At the SevenNet-0 (machine-learned potential) level, monoclinic Te [C2/m] (remark: doubtful) shows a bulk modulus of 49 GPa. Experimentally, Te (P3121) has a bulk modulus of 23 GPa (298 K, isothermal). At the GFN1-xTB (tight binding) level, tetragonal SnCSi$_{14}$ [P-42m] shows a bulk modulus of 94 GPa. According to MACE-MPA-0+D3(BJ) (machine-learned potential), tetragonal ordered InP$_{0.5}$As$_{0.25}$Sb$_{0.25}$ [P-42m] has a bulk modulus of 60 GPa. At the rev-vdW-DF2 level, graphane (CH) [P-3m1] shows a bulk modulus of 81 GPa. At the PET-OMat-S+D3(BJ) (machine-learned potential) level, trigonal ordered Ga$_{0.625}$Al$_{0.375}$S [P3m1] shows a bulk modulus of 35 GPa. At the vdW-DF2 level, tetragonal HgPbS$_{2}$ [P4/mmm] shows a bulk modulus of 48 GPa. At the PET-OMAD-S (machine-learned potential) level, orthorhombic TiTaSi$_{2}$ [Pmm2] (remark: doubtful: it relaxed to a cell whose proportions differ from the given one's by over 8%) shows a bulk modulus of 160 GPa. At the GFN1-xTB (tight binding) level, CSi9 [I-4m2] shows a bulk modulus of 103 GPa.